First-principles data

a-InGaZnO4, O atom (bonded to 1 Ga and 2 Zn; 3.88 Å from the defect) at an O vacancy holding two H (charge 0; as two H on metals; the missing O was bonded to 2 In and 1 Zn; nearest metals In at 2.0 Å, In at 2.4 Å, Zn at 3.2 Å, Ga at 3.3 Å and Ga at 3.6 Å)
functional: r²SCAN
remark: not checked against measurements; a learned potential made the glass; with the core hole its sign may differ
ΔEB(O 1s, initial state) with respect to the pristine-film O average: 0.40 eV
defect-induced initial-state shift in the O 1s binding energy of the same atom: 0.16 eV